Computed values

Au₆La(010) surface (space group No. 15) (film thickness 7.8 Å) was studied in PBEsol, where its electron work function equals 4.02 eV.
Within PET-MAD-S 1.6 (machine-learned potential), Ca₂Cs₂H₂ClF₃ (space group No. 69) is found to have an elastic-constant Debye temperature T_D of 317.2 K.
A two-dimensional crystal of InSbSe was studied in HSEsol (remark: doubtful), where its ionization potential (IP) equals 5.67 eV.
Within HSE06, OsGe (space group No. 198) is found to have a calculated band gap E_g of 0.96 eV.
Within PBEsol, V₇Si(100) surface (space group No. 139) (film thickness 10.5 Å) is found to have a surface formation energy of 2.65 J/m2.
The (001) surface of SrMgAu (space group Pnma) (4.5 Å film) was studied in PBEsol, where its surface formation energy equals 0.64 J/m2.
Within r2SCAN, platinum-site aluminum in L12 Pt₃Ti (substituted fraction x = 1/24) is found to have a density of states within about 0.4 eV of the Fermi energy of 0.843 states/eV per atom.
Within optPBE-vdW, niobium-site titanium in Rh₂Ru₄NbTa (space group No. 123) (substituted fraction x = 1/4) (remark: doubtful: it includes the strain energy of another functional's geometry) is found to have a substitution energy of -0.22 eV.
Within HISS, a (100) film of Rb3NiO2 (about 9 Å thick, with Cs for the outermost Rb) is found to have an ionization potential (IP) of 2.69 eV.
Zinc-site gallium (next to 2 Cu and 10 Zn) in Zn₈Cu (space group No. 139) (substituted fraction x = 1/24) was studied in SevenNet-l3i5 (machine-learned potential), where its substitution energy equals 0.14 eV.
Within TM, PdRhFe (space group No. 129) is found to have a magnetization M of 1.09 μB per atom.
Within HSE06, MnWTa₂(001) surface (space group No. 51) (film thickness 8.8 Å) is found to have a density of states within about 0.2 eV of the Fermi energy of 0.522 states/eV per atom.
Neutral interstitial scandium in IrScBa₂O₆ (space group No. 225) (30-atom supercell, elemental reference states) was studied in r2SCAN+rVV10 (remark: doubtful: it includes the strain energy of another functional's geometry), where its defect formation enthalpy ΔH_f equals -2.05 eV.
SnAg₂BeSe₄(100) surface (space group No. 82) (film thickness 11.8 Å) was studied in HSE06 (remark: doubtful: it includes the strain energy of another functional's geometry), where its surface formation energy equals 0.78 J/m2.
The (11-20) surface of CsSrSbBr6 (space group P312) (3.8 Å film) was studied in PBEsol (remark: doubtful: the cells may differ in a second way, such as a distortion that only some of them made, so their differences needn't come from the stated change), where its ionization potential (IP) equals 6.33 eV.
Pt₄Rh₄Ru(100) surface (space group No. 139) (film thickness 12.2 Å) was studied in HSE06 (remark: doubtful: it includes the strain energy of another functional's geometry), where its surface formation energy equals 2.28 J/m2.
Magnesium-site sodium in VMgO₂ (space group No. 141) (substituted fraction x = 1/8) was studied in PBEsol (remark: doubtful), where its M_tot per cell equals 0.001 μB and its maximum spin magnetic moment on a single atom equals 1.984 μB.
Ga₂Rh₃Mn(11-20) surface (space group No. 164) (film thickness 6.3 Å) was studied in HSEsol (remark: doubtful: it includes the strain energy of another functional's geometry), where its surface formation energy equals 2.07 J/m2.
Within rev-vdW-DF2, Ir₂WTi₃(110) surface (space group No. 123) (film thickness 8.8 Å) is found to have a density of states within about 0.2 eV of the Fermi energy of 0.903 states/eV per atom.
Aluminum-site copper (site 2 of 2) in CaAl₄O₇ (calcium dialuminate) (space group No. 15) (substituted fraction x = 1/16) was studied in PBEsol, where its M_tot per cell equals 2 μB and its maximum spin magnetic moment on a single atom equals 0.882 μB.
A (001) film of AuBiO2 (about 12 Å thick (on the ordered crystal's own axes), with Y for the outermost Bi) was studied in HSE06, where its CBM depth below vacuum equals 2.27 eV.
Selenium-site phosphorus (site 1 of 3) in Sn₄TiS₇Se₃ (space group No. 156) (11.1% P doping) was studied in HSE06+D3(BJ), where its calculated widest band gap in the vicinity of the Fermi level equals 0.777 eV and its calculated highest occupied to lowest unoccupied eigenvalue gap equals 0.000 eV.
The (001) surface of CaLa4Te5 (space group I4/mmm) (16.0 Å film) was studied in HSE06, where its calculated band gap E_g equals 0.00 eV.
Within BEEF-vdW, Al substituting for Ge (site 7 of 7) in Pt5Ni3Ge7Si (space group Pm) (1 in 21) is found to have a density of states within about 0.4 eV of the Fermi energy of 0.306 states/eV per atom.
A neutral oxygen vacancy (next to 2 Mg and 2 Ni) in Ni₂MgO₅ (space group No. 20) (32-atom supercell, elemental reference states) was studied in r2SCAN+rVV10, where its defect formation enthalpy ΔH_f equals 3.35 eV.
GaAl₅P₅As (space group No. 1) was studied in PBEsol, where its heat of formation equals -0.52 eV/atom.
AlRhIrMg (space group No. 216) was studied in PBEsol (remark: doubtful), where its density of states within about 0.4 eV of the Fermi energy equals 0.362 states/eV per atom.
A neutral V-on-Cu antisite in VCuGa2 (space group P4/mmm) (32-atom cell, from the pure elements) was studied in r2SCAN, where its defect formation enthalpy ΔH_f equals 0.40 eV.
Calcium-site manganese in Ca₂SnO₄ (calcium orthostannate) (space group No. 55) (substituted fraction x = 1/8) was studied in HSE06, where its lattice parameter a equals 5.688 Å, its b-axis length equals 9.736 Å, its unit-cell edge length c equals 3.240 Å, its average distance from the dopant site to its 7 nearest neighbors equals 2.381 Å and its per-atom volume change ΔV/V_0 equals -1.512 %.
Within HISS+SOC, the (110) surface of CdSiN2 (space group I-42d) (13.5 Å film) is found to have a CBM depth below vacuum of 3.26 eV.
Yttrium-site tantalum in 2H-CuYO₂ (space group No. 194) (25% Ta doping) was studied in AM05 (remark: doubtful), where its M_tot per cell equals 0.368 μB and its maximum spin magnetic moment on a single atom equals 0.243 μB.
Within rVV10, hafnium-site zirconium (site 2 of 2) in Pt₂Hf₂S₃Se₅ (space group No. 156) (substituted fraction x = 1/8) is found to have a substitution energy of -0.08 eV.